formula, symmetry, case, functional, remark, result
gas-phase formation of Al(CH3)2Br and HCl from Al(CH3)2Cl and HBr by protonolysis, -, -, ωB97M-V//ωB97X-D3(BJ), -, Eckart tunnelling correction κ for the highest-energy TS at 100 °C 1; Eckart tunnelling correction κ for the highest-energy TS at 200 °C 1; Eckart tunnelling correction κ for the highest-energy TS at 300 °C 1; Eckart tunnelling correction κ for the highest-energy TS at 400 °C 1
amorphous In-Ga oxide (In:Ga = 1:1), -, "O atom (bonded to 1 In and 3 Ga; 2.91 Å from the defect) at interstitial H (charge -1; as a hydroxyl; nearest metals Ga at 2.3 Å, In at 2.6 Å, In at 2.7 Å, Ga at 2.7 Å and Ga at 2.7 Å)", HSE06 on r2SCAN geometries, "such values missed their lab check; a learned potential made the glass; metals trap two of the electrons, and in HSE06 such forms are almost never as stable as charge +1; includes a lasting rearrangement of the glass", ¹⁷O QCC (C_Q) 2.61 MHz
wurtzite Ga0.67Sc0.33N(0001) capacitor with short-circuited Ir(111) electrodes, -, "8-cation-layer monodomain film, zigzag-chain ordering of the minority cation, abrupt interfaces, face-centered cubic iridium strained to match", PBEsol on r2SCAN+rVV10 geometries, the same calculation in r2SCAN+rVV10 missed its lab check; includes any change in the interface's bonding, change in electron barrier height on polarisation reversal (pointing away from the electrode minus towards it) -0.47 eV
non-crystalline Ga-Zn oxide of metal composition Ga:Zn = 2:1, -, "O atom (bonded to 3 Ga; 2.68 Å from the defect) at interstitial H (charge -1; as a hydroxyl; nearest metals Ga at 2.5 Å, Zn at 2.5 Å, Ga at 2.5 Å, Ga at 2.7 Å and Ga at 2.8 Å)", HSE06 on r2SCAN geometries, such values missed their lab check; a learned potential made the glass; metals trap two of the electrons, ¹⁷O QCC (C_Q) 6.12 MHz
non-crystalline In-Zn oxide of metal composition In:Zn = 2:1, -, "In atom (neighbours O at 2.01, 2.01, 2.05 and 2.08 Å; nearest metal In at 3.06 Å; 2.52 Å from the defect) at an O vacancy (charge +2; the missing O was bonded to 4 In; nearest metals In at 2.4 Å, In at 2.5 Å, In at 2.5 Å, In at 2.7 Å and Zn at 3.5 Å)", DFT (r2SCAN), "not checked against measurements; a learned potential made the glass; without the cell's charged background, about 0.2 eV higher per unit of positive charge; with the core hole its sign may differ", "initial-state In 1s core-level binding energy shift relative to the In average in the defect-free film -0.05 eV; In 1s binding energy shift in the initial-state approximation, relative to the same atom without the defect 0.49 eV"
Ca-doped antipolar orthorhombic Pbca HfO2 with 6.25% Ca on the cation sites and 3.12% charge-compensating O vacancies on the O sites, -, "in-plane lattice fixed to the polar phase's (001) plane at +2% biaxial strain, most stable orientation of this phase, one Hf30Ca2O62 special quasirandom structure", DFT (r2SCAN), not checked against measurements, minimum pseudocubic lattice parameter 4.946 Å; intermediate pseudocubic lattice parameter 5.135 Å; longest edge of the pseudocubic cell 5.362 Å
"monoclinic HfO2, space group P21/c, with La on 6.25% and Ta on 6.25% of cation sites", -, "in-plane lattice fixed to the polar phase's (001) plane at 0% biaxial strain, most stable orientation of this phase, one Hf28La2Ta2O64 special quasirandom structure", r2SCAN+rVV10, -, "Q_Bader(La), mean 2.13 e"
oxygen interstitial near the interface between monoclinic HfO2(001) and amorphous SiO2, -, "0.3 Å into the monoclinic HfO2 from interface 2, bonded to 2 Si at charge +2, bonded to 2 Si at charge -2", hybrid DFT (HSE06), one site in one model; the defect moves or rebonds away from this site; its depth differs with its charge; this method missed its lab check, "one third of the trace of the 17O hyperfine tensor A, atom with the most spin, charge state +1 -47.6 MHz"
a regular O atom near the interface of SiO2 on Si0.75Ge0.25(001) strained to Si, -, "0.5 Å into the amorphous SiO2 from interface 2, total charge +1, reaction: H in a bond of the channel → H on the interface's O", HISS, one path at one site in one model; an end point may not be fully relaxed; the reactants have a lower arrangement; not checked against measurements, energy of reaction (final minus initial state) 0.16 eV
"aqueous conversion of [GeCl2(H2O)] (trigonal pyramidal, singlet) to [GeCl2(H2O)2] (seesaw, singlet)", -, H₂O(l) used to balance the equation, ωB97M-V/SMD//B3LYP-D4 with no outer waters, not checked against measurements, ΔG°(25 °C) 13.8 kJ mol⁻¹
reaction Ni(tmeda)(C2H5)Cl* + H* → Ni(tmeda)Cl* + C2H6* on Al-terminated Ni2Al3(10-11), -, tmeda: tetramethylethylenediamine, harmonic transition-state theory on optB88-vdW//rev-vdW-DF2, the same calculation in rev-vdW-DF2 missed its lab check on barriers; a bond is so stretched that an adsorbate may be little more than its pieces; a pose with a barely broken bond is lower, log10 of the forward rate constant in site⁻¹ s⁻¹ at 200 °C and unit coverages -3.0; log10 of the forward rate constant in site⁻¹ s⁻¹ at 300 °C and unit coverages 0.0; log10 of the forward rate constant in site⁻¹ s⁻¹ at 400 °C and unit coverages 2.1
boron nitride, "F-43m, #216", "complex of B-site Mg and the H interstitial (Mg_{B}–H_{i}), charge -1, spin 1/2, about C3v symmetry, nucleus: N with 4 B at 1.56 to 1.59 Å, 3.14 Å from the atom with the most spin, mean of 3 alike", r2SCAN on HSE06 geometries, "this charge is never the stable one; the sign means little, as η is near 1", ¹⁴N nuclear quadrupole coupling constant 0.14 MHz
β-gallia, "C2/m, #12", "Ga-site Mo (MoGa), 6-coordinate Ga site, mean Ga–O bond length 2.00 Å, spin-only moments 1 μB (charge +2) and 2 μB (charge +1)", DD-r2SCAN, "the carrier changes its orbital on the way; the host also self-traps holes; such barriers missed their lab check, and real ones can be far lower", "height of the crossing point above the initial-state minimum in the configuration coordinate diagram, hole capture at q = +1 0.58 eV; activation barrier for capture of a hole at charge +1, Marcus model 0.48 eV"
gaseous AsH(OiPr)2, -, name: diisopropoxyarsine, binary-encounter-Bethe (BEB) theory on G0W0 levels//ωB97X-D3(BJ), not checked against measurements, "electron-impact ionization rate constant (Maxwellian EEDF, Te = 2 eV) 4.7e-16 m³/s; electron-impact ionization rate constant (Maxwellian EEDF, Te = 3 eV) 4.2e-15 m³/s; electron-impact ionization rate constant (Maxwellian EEDF, Te = 5 eV) 3e-14 m³/s; electron-impact ionization rate constant (Maxwellian EEDF, Te = 10 eV) 1.7e-13 m³/s"
an N dangling bond (backed by two Si) with added H near the interface of Si3N4 on the polar faces of GaN, -, "5.3 Å into the amorphous Si3N4 from interface 1, the Ga face, (0001), of GaN against Si3N4", DFT (r2SCAN), one site in one model; this method missed its lab check, "length of the N-H bond, charge 0 1.024 Å; harmonic-approximation N-H stretch wavenumber ν̃ at q = 0 3314 cm^-1; anharmonic N-H stretch vibration wavenumber, q = 0 3105 cm^-1; harmonic N–D stretching frequency, charge state 0 2421 cm^-1; anharmonically corrected N-D stretch wavenumber for charge state 0 2311 cm^-1"
N on O's site near the interface of amorphous HfO2 on amorphous InGaZn4O7, -, "0.7 Å into the amorphous HfO2 from interface 2, at a site bonded to 3 Hf", hybrid DFT (HSE06), one site in one model; one charge is only metastable; the defect moves or rebonds away from this site; includes a wider rearrangement of the stack; not converged with the cell's size; its depth differs with its charge; this method missed its lab check; includes rebonding, "unrelaxed trap level (+3 → +4, initial-state geometry) above the valence band top of amorphous InGaZn4O7 0.24 eV; mass-weighted atomic displacement on charge capture or emission, ΔQ (+4/+3) 20.8 amu^½ Å"